Computed values

the gas-phase reaction Ta(NtBu)(NEtMe)3 + HF → Ta(NtBu)F(NEtMe)2 + HNEtMe | ωB97M-V//PBE0-D3(BJ) (remark: not checked against measurements; the reactants first form a complex; the barrier from the reactants' complex may be much higher) | one-step activation enthalpy at 298 K relative to the separated reactants -34.3 kJ mol⁻¹ | Δ‡G (one step, 298 K, 1 bar, from separated reactants) 13 kJ mol⁻¹ | Δ‡G (one step, 500 K, 1 bar, from separated reactants) 45 kJ mol⁻¹ | Δ‡G (one step, 700 K, 1 bar, from separated reactants) 78 kJ mol⁻¹